First-principles data

* Al3AsGa2Sb4 (Cm), +2% [010] uniaxial strain: DFT-PBEsol average electron effective mass 0.05 m_e
* 8H-carborundum: mBJ average electron effective mass 0.41 m_e [measured: SiC (phase not stated): electron mass 0.6 m_e]